Simulation summary

| Compound | System | Theory | Remark | Core-level I 3d5/2 binding-energy shift (relative to I bonded to Ti in gaseous titanium tetraiodide) [eV] | Initial-state part of the I 3d5/2 shift (relative to I bonded to Ti in gaseous titanium tetraiodide) [eV] | Final-state (screening) part of the I 3d5/2 shift (relative to I bonded to Ti in gaseous titanium tetraiodide) [eV] |
|---|---|---|---|---|---|---|
| clean monoclinic HfO2(-111) slab | I atom (in I3Ti; bonded to Ti, and to Hf of the surface) of reacted TiI4 (split into I3Ti (on Hf and O) and I (on Hf)), coverage 0.76 × 10¹⁴ cm⁻² | r²SCAN ΔSCF on r²SCAN+rVV10 geometries | not checked against measurements; other products may be lower | -1.38 | -0.41 | -0.97 |